Computed values

the homogeneous gas reaction in which RhH(PF3)3 oxidatively adds NH3 to afford RhH2(NH2)(PF3)3 was studied in ωB97X-D3(BJ) (remark: a species has a lower, rearranged form; a species is a high-lying triplet, not what would really form), where its N–H distance in the product (broken bond) equals 2.94 Å, its N–H Mayer bond order in the product (broken bond) equals 0.00, its distance between the newly bonded Rh and N atoms in the product equals 2.66 Å, its MBO(Rh–N) for the new bond in the product equals 0.14, its distance between the newly bonded Rh and H atoms in the product equals 1.61 Å and its MBO(Rh–H) for the new bond in the product equals 0.85.